Within r²SCAN+U, RbFe(SeO4)2 (space group P321, trigonal) (remark: the magnetic order is undecided) is found to have a net magnetic moment μ of 0.4 μB/atom. SrLu4O7 (space group Cm) was studied in r2SCAN, where its net magnetic moment μ equals 0.0 μB/atom.